With r²SCAN, we obtain for Bi2 Hf6 Pt1 [P-62m] a mean Hf Bader volume of 18.1 Å3, a mean Pt Bader volume of 27.1 Å3 and a mean Bi Bader volume of 30.8 Å3.
Calculations on B2 Ba1 La1 Pt8 [P6/mmm] with r²SCAN yield a mean Ba Bader volume of 20.0 Å3, a mean La Bader volume of 21.1 Å3, a mean Pt Bader volume of 18.7 Å3 and a mean B Bader volume of 6.5 Å3.
Calculations on Co3 Pt3 Zr2 [Pmmm] with r²SCAN yield a mean Zr Bader volume of 11.7 Å3, a mean Co Bader volume of 12.3 Å3 and a mean Pt Bader volume of 19.1 Å3.
Calculations on O4 Sc1 W1 [Cmmm] with r²SCAN+U yield a mean Sc Bader volume of 8.3 Å3, a mean W Bader volume of 10.0 Å3 and a mean O Bader volume of 13.0 Å3.
Calculations on La3 Ni2 Pt13 [P6/mmm] with r²SCAN yield a mean La Bader volume of 19.9 Å3, a mean Ni Bader volume of 11.5 Å3 and a mean Pt Bader volume of 18.6 Å3.
With r²SCAN, we obtain for Cr1 Hf1 N2 [I4₁/amd] a mean Cr Bader volume of 8.7 Å3, a mean Hf Bader volume of 10.3 Å3 and a mean N Bader volume of 11.6 Å3.
With r²SCAN, we obtain for Y3Ni7Zn2 [R-3m] a mean Y Bader volume of 14.7 Å3, a mean Ni Bader volume of 15.0 Å3 and a mean Zn Bader volume of 13.5 Å3.
Calculations on Ag5AuSn [C2/c] with r²SCAN yield a mean Ag Bader volume of 17.7 Å3, a mean Au Bader volume of 21.5 Å3 and a mean Sn Bader volume of 21.4 Å3.
With r²SCAN+rVV10, we obtain for La4 N2 Se1 Te2 [C2/m] a mean La Bader volume of 22.4 Å3, a mean N Bader volume of 16.9 Å3, a mean Te Bader volume of 45.1 Å3 and a mean Se Bader volume of 31.9 Å3.
With r²SCAN, we obtain for YScZnGa [F-43m] a mean Y Bader volume of 16.5 Å3, a mean Sc Bader volume of 13.1 Å3, a mean Zn Bader volume of 24.4 Å3 and a mean Ga Bader volume of 28.3 Å3.
Calculations on Ag3AmSe3 [R-3] with r²SCAN yield a mean Ag Bader volume of 20.7 Å3, a mean Am Bader volume of 21.2 Å3 and a mean Se Bader volume of 28.7 Å3.
With r²SCAN+rVV10, we obtain for Ca2 Na3 Se6 Ta1 [C2/m] a mean Na Bader volume of 9.5 Å3, a mean Ca Bader volume of 13.4 Å3, a mean Ta Bader volume of 13.5 Å3 and a mean Se Bader volume of 36.8 Å3.
Calculations on Ca3 Cr1 N8 Ta3 [R-3m] with r²SCAN yield a mean Ca Bader volume of 11.5 Å3, a mean Cr Bader volume of 8.4 Å3, a mean Ta Bader volume of 9.9 Å3 and a mean N Bader volume of 14.2 Å3.
With r²SCAN, we obtain for Ir1 Rh1 Ta1 [P6₃/mmc] a mean Ta Bader volume of 11.9 Å3, a mean Rh Bader volume of 15.7 Å3 and a mean Ir Bader volume of 18.0 Å3.
Calculations on Bi1 Cu2 O4 [I4₁/a] with r²SCAN yield a mean Bi Bader volume of 16.3 Å3, a mean Cu Bader volume of 9.5 Å3 and a mean O Bader volume of 11.4 Å3.
With r²SCAN, we obtain for Sn2 Ta1 Ti5 [I4/mmm] a mean Ti Bader volume of 13.4 Å3, a mean Ta Bader volume of 25.9 Å3 and a mean Sn Bader volume of 26.1 Å3.